First-principles data

According to r2SCAN, TiCd11Hg12O24 (space group C2/m) has a net magnetic moment μ of 0.0 μ_B/atom. At the r2SCAN+rVV10 level, AgScTe2 (space group P-421m) shows a K0 of 54 GPa.